First-principles data

* electron-induced heterolytic cleavage GeCl₃Br → GeCl₃⁺ + Br⁻ in the gas phase: ωB97M-V//ωB97X-D3(BJ) (remark: not checked against measurements) thermodynamic threshold (T = 0 K) 8.35 eV
* oxidative addition reaction Ni(PF₃)₃ + H₂ → NiH₂(PF₃)₃ in the gas phase: PBE0-D3(BJ)//ωB97X-D3(BJ) (remark: the same calculation in ωB97M-V missed its lab check on transition metals' reaction enthalpies; a species has a lower, rearranged form) enthalpy change of the reaction at 298 K -1.9 kJ mol⁻¹
* reaction TiCl4* → TiCl3* + Cl* on Si-terminated C54-TiSi2(111) precovered with 5.9 Cl per nm², cell cross-section 1.36 nm^2: rev-vdW-DF2 (remark: the surface itself rearranges) Ti-Cl separation at the saddle point for the dissociating bond 3.37 Å, TS imaginary mode frequency with a frozen slab (absolute value) 33 1/cm, net adsorbate charge at the transition state from Bader analysis -0.68 e, ZPVE correction to the forward barrier height -0.02 eV
* free-standing (100) slab of antipolar orthorhombic (Pbca) ZrO₂ with 5 cation layers, indexed with a = 10.1 Å, b = 5.3 Å, c = 5.1 Å, no adsorbates: r2SCAN+rVV10 (remark: this method missed its lab check; it may have no barrier to the lower form; only metastable) bulk-referenced out-of-plane strain between cation planes 1 and 2 (labeled from the higher-vacuum-level side) -1.8 %, bulk-referenced out-of-plane strain between cation planes 2 and 3 (labeled from the higher-vacuum-level side) 0.2 %, bulk-referenced out-of-plane strain between cation planes 3 and 4 (labeled from the higher-vacuum-level side) 8.9 %, bulk-referenced out-of-plane strain between cation planes 4 and 5 (labeled from the higher-vacuum-level side) -2.1 %
* H₂O₂ on an a-Al₂O₃ surface with an OH density of 7.2 nm⁻², coverage 0.90 × 10¹⁴ cm⁻², molecular state: r2SCAN+rVV10 (remark: one small patch, and a learned potential made the glass; the surface is metastable, as it has a lower form) shortest H···O hydrogen-bond distance in O-H···O, adsorbate as donor 1.63 Å, largest Δd(O-H) on adsorption 0.042 Å, maximum change in O–O bond length upon adsorption 0.008 Å
* isolated Ru adatom at the A-type step (square microfacet) of Ru(0001), with every third edge site occupied by Cu: PBEsol (remark: the same calculation in r2SCAN+rVV10 missed its lab check on barriers; the added element's arrangement is assumed) E_a for hopping on the upper terrace 0.867 eV, activation energy for adatom hopping along the foot of the step 1.701 eV, barrier for adatom descent by rolling over the step edge, from the upper-edge site 1.013 eV, ES barrier for descent by hopping, E_saddle(step) − E_saddle(terrace) 0.520 eV, activation energy for step descent via the exchange mechanism, starting at the upper edge 0.513 eV, Ehrlich-Schwoebel (ES) barrier, exchange mechanism, as descent saddle minus terrace saddle 0.021 eV
* amorphous indium zinc oxide with an atomic In:Zn ratio of 1:3, Zn atom (bonded to 4 O; 2.92 Å from the defect) at an O vacancy (charge +2; the missing O was bonded to 3 In and 1 Zn; nearest metals In at 2.0 Å, In at 2.2 Å, In at 2.6 Å, Zn at 2.8 Å and Zn at 2.9 Å): HSE06 on r2SCAN geometries (remark: such values missed their lab check; a learned potential made the glass; includes a lasting rearrangement of the glass; the sign means little, as η is near 1) ⁶⁷Zn C_Q 17.3 MHz
* HfO₂-covered, gallium-terminated GaAs(001), model's 32 Ga atoms bonded to four As in the GaAs in a stack: PBEsol on HSE06 geometries (remark: atoms' shifts narrowly missed their lab check; one small model of the interface) avg. initial-state Ga 2p CLS vs. mean BE in the GaAs interior 0.00 eV, minimum gallium 2p binding energy shift excluding final-state effects, measured from the average line inside the GaAs -0.10 eV, highest initial-state contribution to the Ga 2p XPS shift from the mean line inside the GaAs 0.14 eV